We ran DFT (PBEsol) on orthorhombic Cd3Zn3S5Se (Pmm2) (under 12 GPa pressure) and found that its average volume per atom is 16.4 Å3/atom.